Simulation summary

formula; system; method; remark; mean reaction energy (from zero up to this coverage) [eV]
Ir(111) slab, initially bare, with I surface coverage of 1.3 atoms per square nanometre; reaction I(g) → I(surface), in-plane supercell area: 0.76 nm2; RPBE//r2SCAN+rVV10; r2SCAN+rVV10 missed its lab check; -2.33
initially bare Cu(110), after adsorbing 2.8 I per nm²; reaction HI(g) → I(surface) + 1/2 H2(g), 0.72 nm² cell; rev-vdW-DF2//r2SCAN+rVV10; r2SCAN+rVV10 missed its lab check; -1.96